DFT results

At the DFT-HSE06 level, MgSn2O5 in Cmcm (at 5 GPa) shows a calculated band gap of 3.71 eV.

At the DFT-PBEsol level, Hf₃TiN₄ in R3̄m, no. 166 (ε_biax = +2.4% in the (101̄0) plane) shows a calculated band gap of 0.00 eV.

According to DFT-PBE, Mn₆AlGaC₂ in Fm3̄m, no. 225 (spin polarization neglected) has a calculated band gap of 0.00 eV.

At the DFT-PBE level, GaAl₄Sb₅ in R3m, no. 160 shows a calculated band gap of 0.53 eV. As measured, Al0.8Ga0.2Sb (alloy, F-43m) has a band gap of 1.49 eV (300 K, cast ingot, p-type 8.6e17 to 2.8e18 cm-3, optical).

At the DFT (LDA) level, Ta₂Nb₂C₃ in I4/mmm, no. 139 (lattice parameters set to Cr₂Nb₂C₃ values) shows a calculated band gap of 0.00 eV.

At the HSE06@PBE level, WO3 in Pm-3m shows a calculated band gap of 2.13 eV. In the lab, WO3 (monoclinic, P21/c) shows a band gap of 2.8 eV.

According to PBE+D3(BJ), Mo₂SSe₃ in P3m1, no. 156 has a calculated band gap of 0.65 eV.

According to DFT-r2SCAN, K₂TaSbO₆ in P4/mmm, no. 123 (remark: doubtful) has a calculated band gap of 1.43 eV.

At the DFT-PBEsol level, In₃GaTe₄ in I422, no. 97 (ε_biax = +3% in the (110) plane) shows a calculated band gap of 0.00 eV.

According to HSE03, a sheet of Sn2ZnO3 has a calculated band gap of 2.99 eV.

At the DFT-HSE06 level, GeZnSSe in P6̄m2, no. 187 shows a calculated band gap of 0.00 eV.

According to HSE06@PBE, cubic perovskite yttrium monoaluminate (at 15 GPa) has a calculated band gap of 4.75 eV.